Calculated properties

DFT-HSE06 predicts that SnInSbS (No. 160) has a computed smallest valence-to-conduction band separation at the same k-point of 0.96 eV, a computed Eg (with SOC) of 0.28 eV and a computed smallest direct gap including spin–orbit coupling (SOC) of 0.73 eV.
DFT-r2SCAN gives Al8Fe2La (No. 55) a C44 of 89.0 GPa, a C55 of 81.7 GPa and a C66 of 69.1 GPa.
DFT-r2SCAN gives In3Zn2La3 (No. 71) an enthalpy of formation of -0.54 eV atom⁻¹.
r2SCAN+rVV10 predicts that ThCs2BrCl5 (No. 107) has a VB1–VB2 splitting of 0.00 eV.
DFT-r2SCAN predicts that Ag2Ta2P6O21 (No. 176) has an average electron effective mass of 2.10 m₀.
r2SCAN+rVV10 predicts that Sn3As4 (C2/m) has a shortest As–As distance of 2.37 Å and a shortest Sn–As bond length of 2.67 Å.
DFT-r2SCAN gives Hf2N (dihafnium nitride) (No. 58) a shear modulus G of 119 GPa, a modulus of elasticity of 298 GPa, a Poisson's ratio ν of 0.25, a density of 13.4 g/cc, a bulk modulus of 199 GPa and a universal anisotropy factor AU of 0.57.
r2SCAN+rVV10 gives ScCeTl2Se4 (No. 10) an enthalpy of formation of -1.49 eV atom⁻¹.
DFT-r2SCAN gives Pt2MnGe (Cmcm) a Ge 4p orbital occupancy per atom of 2.9 and a Ge 4p-band center vs. EF (occupied states) of -4.95 eV.
DFT-r2SCAN predicts that UCu2Na2S4 (No. 12) has a shortest Cu–S bond length of 2.31 Å, a shortest U–S bond length of 2.70 Å and a shortest Na–S bond length of 2.91 Å.
r2SCAN+rVV10 shifted to the HSE06 gap gives C6H5CuOS (P212121) a refractive index along the a axis at 589 nm of 1.98, an index of refraction along b at a wavelength of 589 nm of 2.06 and a refractive index n in the crystallographic c direction at λ = 589 nm of 2.22.
r2SCAN+rVV10 predicts that AgFr2Cl4 (No. 123) has a computed energy gap of 0.74 eV.
DFT-r2SCAN predicts that CoHC5O4 (No. 12) has an effective DOS Nv (T = 300 K) of 2.2e+20 cm⁻³, a VB1–VB2 splitting in the spin channel of the VBM of 0.02 eV and an energy distance to the opposite-spin VBM of 0.86 eV.
DFT-r2SCAN predicts that AgCu3 (No. 12) has an imaginary part of the interband dielectric function at 0.5 eV of 78, an imaginary part of the interband dielectric function at 0.75 eV of 25, an imaginary part of the interband dielectric function at 1 eV of 9.0, an imaginary part of the interband dielectric function at 1.25 eV of 3.9, an imaginary part of the interband dielectric function at 1.5 eV of 2.2 and an imaginary part of the interband dielectric function at 2 eV of 6.3.
r2SCAN+rVV10 predicts that Ba6SbTe2I3 (No. 12) has a DOS at the Fermi level of 0.38 per eV per atom.
DFT-r2SCAN predicts that TmK3Si2O7 (No. 193) has a K 3p orbital occupancy per atom of 6.0, a band center ε_3p − E_VBM of occupied K states of -11.96 eV, a Tm 5d orbital occupancy per atom of 1.3, a band center ε_5d − E_VBM of occupied Tm states of -2.78 eV, a Si 3p orbital occupancy per atom of 0.9 and a band center ε_3p − E_VBM of occupied Si states of -3.74 eV.
r2SCAN+rVV10 shifted to the HSE06 gap predicts that C16H12O (No. 2) has a refractive index in the long-wavelength limit of 1.84, an ε∞ of 3.39, an optical constant n at 589 nm of 1.90, a long-wavelength refractive-index anisotropy of 0.408, a Δn at 589 nm of 0.478 and a constringence of 18.
DFT-r2SCAN gives CuNi2Sc (No. 139) a Sc 3d projected DOS at the Fermi level (states/eV per Sc atom) of 0.36, a Ni 3d projected DOS at the Fermi level (states/eV per Ni atom) of 0.22 and a Cu 3d projected DOS at the Fermi level (states/eV per Cu atom) of 0.062.
r2SCAN shifted to the HSE06 gap + SOC gives Sr2BiTaO6 (P4mm) a refractive index in the long-wavelength limit of 2.18, an ε∞ of 4.74, an optical constant n at 589 nm of 2.42, a long-wavelength refractive-index anisotropy of 0.245, a Δn at 589 nm of 0.640 and an E_onset (direct absorption, α = 1/μm) of 2.33 eV.
r2SCAN+rVV10 predicts that HfNF (No. 59) has a shortest Hf–N bond length of 2.11 Å and a shortest Hf–F bond length of 2.18 Å.
DFT-r2SCAN gives Au5Ag3 (No. 25) a Bader volume averaged over Ag sites of 15.7 Å3 and a Bader volume averaged over Au sites of 18.4 Å3.
DFT-r2SCAN predicts that Pd6ZrSb (No. 123) has a Zr 4d projected DOS at the Fermi level (states/eV per Zr atom) of 0.49, a Pd 4d projected DOS at the Fermi level (states/eV per Pd atom) of 0.33, a Sb 5s projected DOS at the Fermi level (states/eV per Sb atom) of 0.022 and a Sb 5p projected DOS at the Fermi level (states/eV per Sb atom) of 1.03.
DFT-r2SCAN gives LiTa2Ru3 (P4/mmm) a Ta 5d orbital occupancy per atom of 3.8, a Ta 5d-band center vs. EF (occupied states) of -3.26 eV, a Ru 4d orbital occupancy per atom of 7.4 and a Ru 4d-band center vs. EF (occupied states) of -2.61 eV.
DFT-r2SCAN gives Pd3NdS4 (No. 223) a Bader volume averaged over Nd sites of 17.7 Å3, a Bader volume averaged over Pd sites of 18.5 Å3 and a Bader volume averaged over S sites of 19.9 Å3.